DFT results

r²SCAN+D3(BJ) run on Ga4AlN5 (R3m) finished: hole effective mass (harmonic mean over directions) = 0.494 m_0
HLE16 run on rhombohedral ordered Cd₀.₂₅Zn₀.₇₅O (R-3m) (remark: doubtful) finished: hole effective mass (harmonic mean over directions) = 1.268 m_0
DFT (r2SCAN) run on tetragonal K₂GeMoN₄ (I-4) finished: hole effective mass (harmonic mean over directions) = 1.411 m_0
DFT (PBEsol) run on monoclinic YLuO₃ (P2₁/m) (remark: doubtful) finished: hole effective mass (harmonic mean over directions) = 1.442 m_0